Computed values

HSE06 ΔSCF on r2SCAN geometries gives a Nb-on-Zr substitution (Nb$_\text{Zr}$) in m-ZrO$_{2}$ (charge +1, atom: Zr with 7 O at 2.05 to 2.24 Å, 3.9 Å from the defect) (remark: such values missed their lab check, which had only other elements) a Zr 3d BE shift vs. pristine crystal of 0.27 eV.
HSE06 ΔSCF predicts that a Zr atom (bonded to 8 O at 2.04 to 2.53 Å; 2.1 Å into the amorphous ZrO2 from the interface) in a stack of a-ZrO$_{2}$/a-SiO$_{2}$ stack (remark: atoms' shifts narrowly missed their lab check; one small model of the interface) has a zirconium 3d binding energy minus its average over the interior of the amorphous ZrO$_{2}$ layer of 0.33 eV.
r2SCAN ΔSCF on HSE06 geometries predicts that a Zr atom (bonded to 6 O at 2.01 to 2.29 Å; 2.2 Å from the defect's centre; 3.7 Å into the orthorhombic Hf0.5Zr0.5O2 from the interface) at an O vacancy (charge +1; spin moment 1 μB; 3.0 Å into the orthorhombic Hf0.5Zr0.5O2 from the interface) in a stack of orthorhombic Hf0.5Zr0.5O2(100) on amorphous SiO2 (remark: atoms' shifts narrowly missed their lab check; one small model of the interface; the alloy is an ordered stand-in; the mean of any spin-split line; includes a move of the unpaired electrons, which photoemission may not show) has a Zr 3d core-level shift relative to the same atom in the defect-free structure of -0.68 eV.
r2SCAN ΔSCF on HSE06 geometries predicts that a Zr atom (bonded to 7 O at 2.06 to 2.45 Å; 2.1 Å from the defect's centre; 0.5 Å into the amorphous ZrO2 from the interface) at an O vacancy (charge +2; 0.6 Å into the amorphous ZrO2 from the interface) in a stack of a-ZrO$_{2}$/a-Al$_{2}$O$_{3}$ stack (remark: atoms' shifts narrowly missed their lab check; one small model of the interface; includes a wider rearrangement of the stack) has a Zr 3d core-level shift relative to the same atom in the defect-free structure of 0.81 eV.